Computed values

compound & symmetry & case & method & remark & result \\
\hline
clean Ru(0001) surface & - & C atom (in C3NiO3; bonded to O and Ni, and to Ru of the surface; one of 2 alike) of the adsorbed product of the step Ni(CO)4 → Ni(CO)3* + CO*, at a coverage of 0.99/nm² & r2SCAN+rVV10 & the product may have lower forms & C–O bond length 1.17 Å; C–Ni bond length 2.11 Å; bond length between adsorbate C and surface Ru 1.91 Å; height relative to the topmost heavy atom of the surface before adsorption 2.0 Å \\
am-HfO$_{2}$ with a surface OH concentration of 6.7 per nm² & - & C atom (in C5H9O2; bonded to 2 O and C) of reacted tBuCOOH (split into C5H9O2 (on Hf) and H (on O)), at a coverage of 0.84/nm² & r2SCAN+rVV10 & one small patch, and a learned potential made the glass; other products may be lower & C–O bond length 1.27 Å; d(C–C) 1.52 Å; height relative to the topmost heavy atom of the surface before adsorption -0.6 Å \\
α-quartz SiO$_{2}$ & P3$_{2}$21, trigonal & C–vacancy defect pair ($\mathrm{C_{Si}}$–$\mathrm{V_{Si}}$), charge state -4, C1 symmetry & RPBE at r2SCAN's lattice & the structure may be metastable in r2SCAN & shortest C–O bond length at the defect 1.211 Å \\